Calculated properties

1. SnTi$_{2}$ (P6$_{3}$/mmc), Sb replacing Sn (Sb$_{Sn}$), Sb doping level: 25%: hybrid DFT (HSE06) density of states within about 0.4 eV of the Fermi energy 0.621 states/eV per atom
2. Rh$_{4}$Si$_{3}$Sr (P4/mmm): DFT (r2SCAN) unit cell dimension a 4.051 Å, cell parameter along the c axis 8.093 Å
3. Ag$_{2}$MgPt$_{5}$ (I4/mmm), (100) slab, 9.8 Å slab: WC (remark: doubtful: it includes the strain energy of another functional's geometry) surface energy γ 1.98 J m⁻²
4. BiLa$_{2}$N (P4/nmm), (100) slab, 7.2 Å slab: DFT (r2SCAN) average nearest-neighbor distance 2.586 Å, extent of the slab's atomic coordinates along the surface normal 4.881 Å, separation of the closest pair of atoms 2.154 Å
5. CaIn$_{4}$MnS$_{8}$ (R3m), Ga replacing In (Ga$_{In}$) (4-fold site), 1 out of 8: hybrid DFT (HSE06) (remark: not the ground state) density of states within about 0.4 eV of the Fermi energy 0.026 states/eV per atom, electron spin polarization in an energy window around E$_{F}$ 97.95 %, total spin moment per cell 10 Bohr magnetons, maximum local spin moment 4.551 Bohr magnetons
6. Au4InSnSb2 (I4/mmm), Ag substituting for Au (next to 2 In, 2 Sb and 2 Sn), 1 in 16: r2SCAN+rVV10 density of states within about 0.4 eV of the Fermi energy 0.450 states/eV per atom
7. CdInSbSe, (11$\bar{2}$0)-oriented slab, ~9 Å thick, indexed on the ordered crystal's axes, outermost Sb replaced by As: DFT (LDA) conduction band minimum below the vacuum level 4.34 eV
8. SiO$_{2}$ (silica) (C2/c), Re replacing Si (Re$_{Si}$) (site 1 of 2), 1 out of 18: MS0 (remark: doubtful: it includes the strain energy of another functional's geometry) ΔE$_{sub}$ 8.42 eV